DFT results

* Os(0001) at +1% strain, 25 °C, 1 Pa: RPBE (remark: counted from water less hydrogen) ΔE_O -0.11 eV
* Rh(111), 100 °C, 100 Pa: PBE (remark: counted from water less hydrogen) ΔE_O 0.68 eV
* copper (111) facet at a temperature of 400 °C, a pressure of 100 Pa and a strain of +2%: RPBE (remark: counted from water less hydrogen) ΔE_O 0.95 eV
* Cu-covered Ir(111) held at 250 °C under 2 Pa: RPBE (remark: counted from water less hydrogen) ΔE_O 0.74 eV
* Pt-covered Ir(111) held at 250 °C under 100 Pa: PBE (remark: counted from water less hydrogen) ΔE_O 1.79 eV
* Os3Ag/Os(0001) (ε = −1%, T = 265 °C, p = 1000 Pa): RPBE (remark: counted from water less hydrogen) ΔE_O -0.34 eV
* Ir(111), 150 °C, 100 Pa: PBE (remark: counted from water less hydrogen) ΔE_O 0.98 eV
* Cu-covered Ru(0001) held at 230 °C under 3 Pa: RPBE (remark: counted from water less hydrogen) ΔE_O 0.75 eV